Simulation summary

At the r²SCAN+rVV10 level, Ba2BiAs2 (space group Immm) shows a ΔE_f of -1.07 eV atom⁻¹.
According to rev-vdW-DF2, Ge2BrCl7 (space group Pm) has a ΔE_f of -0.97 eV atom⁻¹.
According to r²SCAN, La2CF (space group R-3m) has a ΔE_f of -1.65 eV atom⁻¹.
According to r²SCAN, CaNbO3 (space group Imma) has a ΔE_f of -3.04 eV atom⁻¹.